We ran r2SCAN on Zr<sub>4</sub>O [P6<sub>3</sub>/mmc] and found that its volume is 19.2 Å³ per atom.